DFT results

According to PET-MAD-S 1.6+D3(BJ) (machine-learned potential), a sheet of Mo3WSe8 (remark: doubtful: the cell and its end members may not have kept one structure) has an E_mix (reference: MoSe2 and WSe2 sheets of the same type) of -0.675 meV/atom.